According to MS-PBEl, monoclinic Mg<sub>5</sub>NbO<sub>6</sub> [C2/m, No. 12] has a formation energy of -2.23 eV per atom.
At the LDA level, trigonal InGa<sub>2</sub>Al<sub>3</sub>As<sub>6</sub> [P3m1, No. 156] shows a formation energy of -0.37 eV per atom.
According to r²SCAN, orthorhombic In<sub>3</sub>B<sub>2</sub>P<sub>3</sub>As<sub>2</sub> [Imm2, No. 44] has a formation energy of 0.01 eV per atom.
At the optB88-vdW level, monoclinic Sn<sub>3</sub>S<sub>2</sub>I<sub>2</sub> [C2/m, No. 12] shows a formation energy of -0.68 eV per atom.
At the GGA-PBEsol level, hexagonal Mg<sub>5</sub>Pd [P-62m, No. 189] shows a formation energy of -0.22 eV per atom.
At the RPA@PBEsol level, L10 VPt (remark: doubtful: it includes the strain energy of another functional's geometry) shows a formation energy of -0.63 eV per atom.
According to GGA-PBEsol, orthorhombic Mo<sub>2</sub>VN<sub>3</sub> [Amm2, No. 38] has a formation energy of -0.80 eV per atom.
According to SevenNet-0 (machine-learned potential), monoclinic Mg<sub>2</sub>ZrO<sub>4</sub> [C2/m, No. 12] has a formation energy of -2.95 eV per atom.
At the r²SCAN level, BaPdAs [P-6m2] shows a formation energy of -1.08 eV per atom.
According to HSE06, HgSc₂Se₂Te₂ [C2, #5] has a formation energy of -1.07 eV per atom.
According to GGA-PBEsol, trigonal CrTi<sub>2</sub>SiC<sub>4</sub> [P3m1, No. 156] has a formation energy of 0.03 eV per atom.
According to HSE06, Sc2GaP [Cmcm] has a formation energy of -1.18 eV per atom.
According to rSCAN, Y2MgAl [P4/mmm] has a formation energy of -0.33 eV per atom.
At the rev-vdW-DF2 level, monoclinic K<sub>3</sub>MgZnBiO<sub>6</sub> [C2, No. 5] (remark: doubtful: it includes the strain energy of another functional's geometry) shows a formation energy of -1.71 eV per atom.
According to GGA-PBEsol, MgZnTe2 [P-31m] has a formation energy of -0.46 eV per atom.
According to r²SCAN+SOC, cubic NbZnCu<sub>4</sub> [F-43m, No. 216] has a formation energy of 0.09 eV per atom.
At the HSE06 level, Ge3Te [P4/mmm] (remark: doubtful: it includes the strain energy of another functional's geometry) shows a formation energy of 0.28 eV per atom.
At the r²SCAN level, CaLaPTe [R3m] shows a formation energy of -1.82 eV per atom.
According to r²SCAN, orthorhombic ordered Sc<sub>0.625</sub>Al<sub>0.375</sub>N [Pmmm, No. 47] has a formation energy of -1.77 eV per atom.
According to GGA-PBEsol, orthorhombic TaMo [Cmme, No. 67] has a formation energy of -0.07 eV per atom.
At the HSE06 level, orthorhombic V<sub>3</sub>Nb<sub>3</sub>Pt<sub>2</sub> [Pmm2, No. 25] shows a formation energy of -0.45 eV per atom.
According to optB88-vdW, TiIr2Au [P4/mmm] (remark: doubtful: it includes the strain energy of another functional's geometry) has a formation energy of -0.46 eV per atom.
At the GGA-PBEsol level, tetragonal Ca<sub>2</sub>SF<sub>2</sub> [I4/mmm, No. 139] shows a formation energy of -3.16 eV per atom.
At the r²SCAN level, trigonal NaMgAuF<sub>6</sub> [P312, No. 149] shows a formation energy of -2.30 eV per atom.
At the GGA-PBEsol level, trigonal ZrMoS<sub>3</sub>Te [P3m1, No. 156] (remark: doubtful: it includes the strain energy of another functional's geometry) shows a formation energy of -0.93 eV per atom.
According to vdW-DF-cx, tetragonal Ir<sub>2</sub>InPb [P4/mmm, No. 123] has a formation energy of 0.31 eV per atom.
According to MS2, orthorhombic GeTiO<sub>4</sub> [Cmmm, No. 65] (remark: doubtful: it includes the strain energy of another functional's geometry) has a formation energy of -2.42 eV per atom.
At the rMS-RPBEl level, SrSWO6 [P3] shows a formation energy of -1.89 eV per atom.
At the SevenNet-0 (machine-learned potential) level, Ti2CoAl3 [R-3m] shows a formation energy of -0.50 eV per atom.
According to vdW-DF2, tetragonal ZnIn<sub>2</sub>GeN<sub>4</sub> [I-42m, No. 121] has a formation energy of 0.04 eV per atom.
According to r²SCAN+D4, orthorhombic La<sub>2</sub>SeSCl<sub>2</sub> [Pmn2<sub>1</sub>, No. 31] has a formation energy of -2.64 eV per atom.
According to N12, Mn4Fe2Si3Ge3 [Imm2] (remark: doubtful: it includes the strain energy of another functional's geometry) has a formation energy of -0.32 eV per atom.